Formula & Space group & Functional & Result \\
\hline
UHg$_2$Cl$_5$ & I4/mmm & r2SCAN+rVV10 & magnetic moment at the U site 1.57 μ_B \\
CuMnCrSe$_4$ & Imma & r²SCAN & magnetic moment at the Cu site -0.16 μ_B; magnetic moment at the Mn site 3.59 μ_B; magnetic moment at the Cr site 2.87 μ_B \\
Sr2RhZrO6 & Fm-3m & r²SCAN & magnetic moment at the Rh site 0.50 μ_B; magnetic moment at the O site 0.06 μ_B \\
Cr$_2$RuIr$_5$ & Amm2 & r²SCAN & magnetic moment at the Ru site -0.72 μ_B \\
Sc$_6$FeBi$_2$ & P$\bar{6}$2m & r²SCAN & magnetic moment at the Fe site 2.41 μ_B \\
La$_2$NiPdN & P4/mmm & r²SCAN & magnetic moment at the Ni site 0.31 μ_B; magnetic moment at the N site 0.10 μ_B \\
RhAg$_2$BaCl$_8$ & P-1 & r2SCAN+rVV10 & magnetic moment at the Ag site 0.16 μ_B; magnetic moment at the Rh site 0.07 μ_B \\
Co2Ni3Pt2 & C2/m & r²SCAN & magnetic moment at the Co site 2.10 μ_B; magnetic moment at the Pt site 0.37 μ_B \\